When Zn$_6$Cd$_2$S$_5$Te$_3$ (space group P3m1) is calculated with r2SCAN-L, the theoretical energy gap between occupied and unoccupied states is 0.044 eV.